MoMnIrGe [No. 216] by PBEsol+SOC (remark: doubtful) => computed energy band gap 0.0 eV
Ni5AuIn2 [No. 139] by DFT (PBEsol) => elastic stiffness coefficient c33 203.1 GPa, elastic stiffness coefficient c44 104.8 GPa, largest local magnetic moment (spin contribution) 0.140 μB, Hill-averaged Poisson ratio 0.334, longitudinal acoustic velocity (polycrystalline average) 4.827 km s⁻¹, transverse elastic wave velocity in the polycrystal 2.412 km s⁻¹
Na2TiWN4 [No. 82] by PBEsol0+SOC => elastic stiffness coefficient c33 99.89 GPa, elastic stiffness coefficient c44 49.75 GPa, Hill-averaged Poisson ratio 0.280, longitudinal acoustic velocity (polycrystalline average) 5.183 km s⁻¹, transverse elastic wave velocity in the polycrystal 2.867 km s⁻¹, ΘD (elastic) 390.6 K
ZrCo2Al [P4/mmm], P4/mmm order with 33% unlike pairs by RPA@PBEsol (remark: doubtful: it includes the strain energy of another functional's geometry) => ΔE vs. Fm-3m order 151.5 meV atom⁻¹
ZnPd2In [No. 225] by DFT (PBEsol) => atomic volume 16 A^3/atom
C7H8S [No. 4], pressurized to 4 GPa by SCC-DFTB+LJ (tight binding) (remark: doubtful) => me* 4.53 m0
C4H3N3 [No. 7], [001] axis strained uniaxially by +1.5% by HSE06+D3 => computed energy band gap 5.5 eV
BaLuAgS3 [Cmcm], +0.5% biaxial strain in the (001) plane by DFT (PBEsol) => harmonic average of the effective mass of holes over crystal directions 0.515 m0